According to r²SCAN+rVV10, tetragonal (P42/nmc) Hf0.5Zr0.5O2 with Ge on 3.12% of the cation sites and Ti on 3.12% of the cation sites (stress-free, one quasi-random Hf15Zr15GeTiO64 cell) has a mean bond length at O sites of 2.108 angstrom.